Task: estimate the r2SCAN+rVV10 result for orthorhombic Ta-Mo-Co-Ni compound TaMoCo3Ni3 (Amm2, #38).
Answer: calculated band gap 0.00 eV